Computed values

Within HSE, Se_O in monoclinic HfO2 (charge +1, spin 1/2, on the O site with 3 Hf at a mean 2.08 Å, about C1 symmetry, nucleus: Hf with 6 O at 2.04 to 2.19 Å and 1 Se at 2.49 Å, 2.49 Å from the atom with the most spin) (remark: this charge is never the stable one; the isotropic part lacks core polarization) is found to have a principal ¹⁷⁷Hf hyperfine value (smallest in size) of -12.9 MHz, a principal ¹⁷⁷Hf hyperfine value (middle in size) of -13.2 MHz and a principal ¹⁷⁷Hf hyperfine value (largest in size) of -15.0 MHz.